Simulation summary

Q: What does transition-state theory on rev-vdW-DF2//r2SCAN+rVV10 give for the reaction O-H* + Ru(PhEt)(Et-chd) → O-Ru(PhEt)(Et-chd·H)* (Ru(PhEt)(Et-chd) = (1-ethyl-1,4-cyclohexadiene)(ethylbenzene)ruthenium) at a full inhibitor layer of (dimethylamino)trimethylsilane (bound by SiMe3(NMe2) + H* → SiC3H9* + C2H7N; 2.8 per nm²), less one molecule per cell, on amorphous SiO2 with 4.1 OH per nm² (1.45 nm² cell, gas at 10 Pa) (remark: not checked against measurements; an unconfirmed saddle; one patch of a glass that a learned potential made; the product can fall back, so it assumes a further step that takes 1 s; the slab has a lower form; with estimated vibrations)?
A: The log10 of the net rate per site in s⁻¹, ignoring competing reactions (150 °C) is -18.1, the log10 of the net rate per site in s⁻¹, ignoring competing reactions (250 °C) is -17.8 and the log10 of the net rate per site in s⁻¹, ignoring competing reactions (350 °C) is -17.6.